Calculated properties

When tetragonal AgAuAl2Te4 (I-4) is calculated with r2SCAN and r2SCAN+rVV10, the clamped-ion dielectric permittivity ε(∞) is 8.86, the lattice contribution to the static dielectric constant is 2.61, the refractive index is 2.98, the Δn is 0.049, the normal-incidence reflectance below the band gap is 0.247 and the α_e is 41.3 Å³ per formula unit. We ran r²SCAN on orthorhombic SrLaGa3O7 (Cmm2) and found that its clamped-ion dielectric permittivity ε(∞) is 3.42, its lattice contribution to the static dielectric constant is 8.64, its refractive index is 1.85, its Δn is 0.042, its normal-incidence reflectance below the band gap is 0.089 and its α_e is 18.4 Å³ per formula unit. When SrLaGa3O7 (melilite, P-421m) is measured, the refractive index is 1.82 (single crystal, at 633 nm, Pr-doped). When orthorhombic Y2NCl3 (Pbcn) is calculated with r²SCAN, the clamped-ion dielectric permittivity ε(∞) is 4.00, the lattice contribution to the static dielectric constant is 7.14, the refractive index is 2.00, the Δn is 0.096, the normal-incidence reflectance below the band gap is 0.111 and the α_e is 15.7 Å³ per formula unit. We ran r2SCAN+U and HSE06 on monoclinic Bi2NiMnO6 (P21/c) and found that its clamped-ion dielectric permittivity ε(∞) is 7.32, its lattice contribution to the static dielectric constant is 81.7, its refractive index is 2.71, its Δn is 0.087, its normal-incidence reflectance below the band gap is 0.212 and its α_e is 18.8 Å³ per formula unit. We ran r2SCAN and r2SCAN+rVV10 on Sn2Se3S (Pm) and found that its clamped-ion dielectric permittivity ε(∞) is 8.53, its lattice contribution to the static dielectric constant is 7.18, its refractive index is 2.92, its Δn is 0.444, its normal-incidence reflectance below the band gap is 0.240 and its α_e is 26.2 Å³ per formula unit. When alpha-MnTe is calculated with HSE06, the clamped-ion dielectric permittivity ε(∞) is 10.9, the refractive index is 3.30, the Δn is 0.025, the normal-incidence reflectance below the band gap is 0.286 and the α_e is 8.80 Å³ per formula unit. Experimentally, MnTe (P63/mmc) has an electronic permittivity of 11.5 (hexagonal, single crystal, 300 K, unpolarised light, Kramers-Kronig of IR reflectance) and a refractive index of 3.26 (at 589 nm). We ran r²SCAN on rhombohedral Sr3W2O9 (R-3c) (remark: has imaginary modes) and found that its clamped-ion dielectric permittivity ε(∞) is 3.84, its refractive index is 1.96, its Δn is 0.004, its normal-incidence reflectance below the band gap is 0.105, its α_e is 21.7 Å³ per formula unit and its ω_LO,max is 867 cm^-1. We ran HSE06 on SrSiF6 (R-3m) and found that its clamped-ion dielectric permittivity ε(∞) is 2.08, its refractive index is 1.44, its Δn is 0.022, its normal-incidence reflectance below the band gap is 0.033 and its α_e is 5.89 Å³ per formula unit. We ran r²SCAN on MgAu2F8 (P21/c) and found that its clamped-ion dielectric permittivity ε(∞) is 2.58, its lattice contribution to the static dielectric constant is 1.68, its refractive index is 1.61, its Δn is 0.182, its normal-incidence reflectance below the band gap is 0.054 and its α_e is 12.6 Å³ per formula unit. When monoclinic SrMg3TiN4 (Cm) is calculated with HSE06, the clamped-ion dielectric permittivity ε(∞) is 5.26, the refractive index is 2.29, the Δn is 0.067, the normal-incidence reflectance below the band gap is 0.154 and the α_e is 16.9 Å³ per formula unit. When Cu(O2)F3 (P2/m) is calculated with HSE06, the clamped-ion dielectric permittivity ε(∞) is 5.34, the refractive index is 2.31, the Δn is 0.686, the normal-incidence reflectance below the band gap is 0.157 and the α_e is 10.2 Å³ per formula unit. We ran r2SCAN+U and HSE06 on monoclinic HfVSi2O7 (C2) and found that its clamped-ion dielectric permittivity ε(∞) is 3.21, its lattice contribution to the static dielectric constant is 5.37, its refractive index is 1.79, its Δn is 0.051, its normal-incidence reflectance below the band gap is 0.080 and its α_e is 13.0 Å³ per formula unit. We ran r2SCAN+U and HSE06 on trigonal Ba3Ta2VO9 (P-3m1) and found that its clamped-ion dielectric permittivity ε(∞) is 5.06, its lattice contribution to the static dielectric constant is 17.5, its refractive index is 2.25, its Δn is 0.000, its normal-incidence reflectance below the band gap is 0.148 and its α_e is 28.3 Å³ per formula unit. We ran r²SCAN on orthorhombic Mg2InNbN4 (Pmn21) and found that its clamped-ion dielectric permittivity ε(∞) is 5.45, its lattice contribution to the static dielectric constant is 5.26, its refractive index is 2.33, its Δn is 0.200, its normal-incidence reflectance below the band gap is 0.160 and its α_e is 15.6 Å³ per formula unit. When triclinic CaLaFeWO6 (P1) is calculated with r2SCAN+U and HSE06, the clamped-ion dielectric permittivity ε(∞) is 4.82, the lattice contribution to the static dielectric constant is 17.9, the refractive index is 2.20, the Δn is 0.029, the normal-incidence reflectance below the band gap is 0.140 and the α_e is 16.7 Å³ per formula unit. When Eu2MgIrO6 (P21/c) is calculated with PBEsol+U, the clamped-ion dielectric permittivity ε(∞) is 7.41, the lattice contribution to the static dielectric constant is 12.3, the refractive index is 2.72, the Δn is 0.388, the normal-incidence reflectance below the band gap is 0.214 and the α_e is 19.1 Å³ per formula unit.